We ran DFT (PBEsol) on triclinic ScSeS [P-1] (remark: without LO-TO splitting) and found that its highest zone-center phonon frequency is 322 cm⁻¹. We ran optB86b-vdW on orthorhombic Au3Al [Immm] and found that its formation energy is -0.25 eV per atom. We ran r2SCAN meta-GGA on tetragonal Ir3Si [I4/mcm] (-2% biaxial strain parallel to (110)) and found that its calculated band gap is 0.00 eV. We ran DFT-LDA on orthorhombic V4CoNi3Si4 [Pmm2] and found that its calculated band gap is 0.00 eV.